First-principles data

Mg1 O4 Ti2 (Cmcm, No. 63) (+1.5% biaxial strain parallel to (001)) was studied in PBEsol, where its N(E) within ~0.4 eV of EF equals 0.437 states/eV per atom, its strain energy Es equals 5.227 meV per atom and its average in-plane normal stress (+ tensile, − compressive) equals 5.931 GPa.
Within SevenNet-l3i5 (machine-learned potential), ZnCdS4 (P21/c) is found to have a wavenumber of the lowest-lying optical phonon at the Brillouin zone centre (negative if imaginary) of 49.12 1/cm.
C6H4F8N2O6 (P-1, No. 2) was studied in PBE0, where its computed band gap Eg equals 7.1 eV.
Ge4 N8 Pb1 Si1 (I-4, No. 82) (ε_[001] = +1.6%, uniaxial) was studied in PBEsol, where its computed direct band gap equals 1.155 eV.
N1 Zn4 (Pm-3m, No. 221) was studied in PBEsol, where its N(E) within ~0.2 eV of EF equals 0.329 states/eV per atom.
Within HSE06, La3Al15Ti5O37 (Cc) is found to have a length of lattice vector a of 22.68 Å, a b lattice parameter of 11.28 Å, a c of 9.816 Å, a theoretical density of 4.413 g/cm³, an average nearest-neighbor distance of 1.821 Å and a conventional unit cell angle β of 97.62 deg.
Al1 Fe2 Ge1 (I4/mmm, No. 139) was studied in PET-OMat-S (machine-learned potential), where its modulus of rigidity (Hill average) equals 92.93 GPa, its Hill-averaged Young's modulus equals 237.2 GPa, its Γ-point frequency of the computational cell's topmost phonon branch equals 367.5 1/cm, its total energy with respect to the P4/mmm configuration with 67% unlike-atom pairs equals -13.53 meV per atom, its Hill-averaged Poisson ratio equals 0.276 and its vL (polycrystal) equals 6.352 km s⁻¹.
Within rev-vdW-DF2, S1 Te2 (Fmm2, No. 42) is found to have a V/N of 30 A^3/atom.
Within PBEsol, Al5 Au1 Mo1 W1 (Pmm2, No. 25) is found to have a bulk modulus B0 of 163 GPa.
Hf1 N5 Sc5 (C2/m, No. 12) (external pressure of 3 GPa) was studied in mBEEF, where its computed band gap Eg equals 0.0 eV.
Cd1 Mg3 O4 (Pmm2, No. 25) was studied in PBEsol, where its V/N equals 13 A^3/atom.
In2 Ir1 Mg4 Pd1 (P-6m2, No. 187) was studied in PBEsol, where its c33 equals 124.5 GPa, its c44 equals 23.31 GPa, its Hill-averaged Poisson ratio equals 0.345, its vL (polycrystal) equals 4.277 km s⁻¹, its polycrystalline transverse sound velocity equals 2.080 km s⁻¹ and its elastic Debye temperature θD equals 259.4 K.
Al1 Ba1 F6 In1 (P312, No. 149) was studied in PBEsol, where its wavenumber of the lowest-lying optical phonon at the Brillouin zone centre (negative if imaginary) equals -62.30 1/cm.
S (sulfur) (P3221, No. 154) was studied in OFR2, where its average electron effective mass equals 0.94 m_0.
NaCdAsO4 (I-4) was studied in PBEsol, where its harmonic mean of the directional hole effective masses equals 5.364 m_0, its modulus of rigidity (Hill average) equals 14.50 GPa, its Hill-averaged Young's modulus equals 38.17 GPa, its c11 equals 50.69 GPa and its c12 equals 31.47 GPa.
Within r2SCAN+D3(BJ), S1 Se3 Sn2 (P3m1, No. 156) is found to have a N(E) within ~0.2 eV of EF of 0.343 states/eV per atom.